Computed values

Crystal	Symmetry	Theory	Remark	Result
WRh	No. 51	PBEsol+DMFT	-	maximum dynamically screened moment of a d shell in the paramagnetic state 0.016 μ_B; largest unscreened (instantaneous) d-shell local moment 1.274 μ_B; m*/m<sub>band</sub> 1.041
CuMnAs	No. 129	PBEsol+DMFT	not the ground state	maximum dynamically screened moment of a d shell in the paramagnetic state 2.941 μ_B; largest unscreened (instantaneous) d-shell local moment 3.220 μ_B